Simulation summary

optB88-vdW run on tetragonal Li2In [I4/mmm, tetragonal], at the lattice parameters of Mg2In (remark: doubtful) finished: average Fermi velocity = 9.073 10⁵ m/s